Calculated properties

compound & symmetry & method & Curie Weiss temperature [K] \\
\hline
monoclinic sodium cadmium iron oxide (Na$_{3}$Cd$_{2}$FeO$_{6}$) & C2/m & r2SCAN+U & -3.1 \\
Ag2FeGaO4 & P-3m1 & r2SCAN+U & -24 \\
rhombohedral magnesium nickel chloride (Mg$_{3}$NiCl$_{8}$) & R$\bar{3}$m & r2SCAN+U+rVV10 & -15 \\
trigonal strontium tantalum vanadium oxide (Sr$_{3}$Ta$_{2}$VO$_{9}$) & P$\bar{3}$m1 & r²SCAN & -445 \\
trigonal barium strontium cobalt fluoride (BaSrCoF$_{6}$) & P$\bar{3}$1c & r2SCAN+U & -0.16 \\
Ni6SnTe2 & I4mm & r²SCAN & 28 \\
monoclinic sodium chromium oxide (NaCr$_{3}$O$_{8}$) & C2/m & r2SCAN+U & -1.9 \\
monoclinic Fe$_{2}$Ba$_{2}$Ge$_{2}$N & C2/m & r²SCAN & -1680 \\